Calculated properties

Formula, Symmetry, System, Theory, Remark, VBM depth below vacuum [eV], observed
IrSiTe, P21/c, "(010) surface, 12.5 Å film", r2SCAN, -, 5.11, -
CuGeAsSe, R3m, "(11-20) surface, 3.9 Å film", HSE06, -, 5.71, -
ordered LiBa₀.₅Sr₀.₅Sb, No. 164, "(11-20)-oriented surface, 4.8 Å film", HISS, -, 3.51, -
SnMnTl₂Te₄, No. 121, "(100)-oriented surface, 4.2 Å film", HSE06, not the ground state, 5.43, -
CaSrGe, No. 216, "(110)-oriented surface, 10.4 Å film", r2SCAN, -, 3.10, -
IrAsTe, No. 14, "(010)-oriented surface, 12.3 Å film", r2SCAN, -, 4.92, -
K2PdF3Br, Amm2, "(010) surface, 14.8 Å film", HSE06, -, 5.57, -
CuLi₃Cl₄, No. 160, "(11-20)-oriented surface, 5.7 Å film", PBEsol, -, 5.23, -
dibarium silicide, No. 62, "(010)-oriented surface, 7.9 Å film", HSEsol, -, 2.30, -
GaNbO4, P2/c, "(010) surface, 5.6 Å film", r2SCAN, "doubtful: the cells may differ in a second way, such as a distortion that only some of them made, so their differences needn't come from the stated change", 7.81, -
copper indium sulfide, No. 62, "(110)-oriented surface, 9.2 Å film", HSE06, -, 6.34, CuInS2 (I-42d): ionisation energy 5.05 eV
CsHSe, -, "(100) film, about 10 Å thick (on the ordered crystal's own axes), with Rb for the outermost Cs", HSE06, -, 4.85, -
MgCaP₂Se₆, No. 146, "sheet, 3 layers", rVV10, -, 6.27, -
PtNaCsAs₂, No. 63, "(100)-oriented surface, 13.6 Å film", HSE06, -, 3.25, -
InTl₄Br₅, No. 87, "(100)-oriented surface, 10.3 Å film", HSE06, -, 5.67, -
ordered NaCl₀.₈Br₀.₂, No. 12, "(110)-oriented surface, 3.8 Å film", r2SCAN, -, 6.79, -